Simulation summary

As₃Ho₄S [I4/mmm, no. 139] by r2SCAN → formation energy from the elements -2.0 eV/atom
Ho₅Pt₂Te₂ [Cmcm, no. 63] by HSE06 → formation energy from the elements -1.3 eV/atom
B₆NbTa₄ [Cmmm, no. 65] by r2SCAN → formation energy from the elements -0.9 eV/atom
Sc4OsPt3 [P4/mmm] by r2SCAN → formation energy from the elements -1.1 eV/atom